Calculated properties

formula; space group; system; functional; remark; result
PtNiF2; R-3m; (11-20) surface, 7.0 Å film; HSE12; -; highest spin moment of any atom 1.798 μB
GaB₄P₄Sb; I4̄; point defect Si_P, 1/16 substitution; GGA-PBEsol; -; substitution energy E_sub 1.5 eV
In3GaO6; R-3; Mg substituting for Ga (site 1 of 2), 1 in 4; PET-OMat-S (machine-learned potential); -; substitution energy E_sub -0.5 eV
TiPd; -; (100) film, thickness: approx. 11 Å; optB88-vdW; -; DOS within ~0.2 eV of E_F 1.411 states/eV per atom
MgSc₂Fe; P4/mmm; -; r²SCAN; doubtful; mean carrier speed at the Fermi energy 3.477 10⁵ m/s
V₂Co₃NiSi₆; R3m; neutral point defect Vac_Si (site 3 of 6), 36-atom supercell, elemental reference states; BEEF-vdW; doubtful: it includes the strain energy of another functional's geometry; E_f 2.7 eV
TaPt₃Ni(001); C2/c; d_slab = 4.4 Å; r²SCAN; -; specific surface energy 2.0 J/m2
Sc₅Ni₂Sn; Fmmm; neutral point defect Ni_Sn, 32-atom supercell, elemental reference states; PET-OMat-S (machine-learned potential); -; E_f 1.2 eV
Ba₃SnS₄; Pmm2; neutral point defect V_S (next to 5 Ba and 1 Sn), 32-atom supercell, elemental reference states; r2SCAN+D3(BJ)-ATM; doubtful: it includes the strain energy of another functional's geometry; E_f 4.1 eV
Na₄LiI₅(010); Immm; d_slab = 12.7 Å; WC; doubtful: it includes the strain energy of another functional's geometry; specific surface energy 0.1 J/m2
Sc2ZrAl5; I4/mmm; neutral Zr-on-Sc antisite, 32-atom cell, from the pure elements; PET-OMat-S (machine-learned potential); -; E_f 0.0 eV
NbS2H; R3m; sheet, 1 layer; LDA; doubtful: it includes the strain energy of another functional's geometry; formation enthalpy -1.1 eV/atom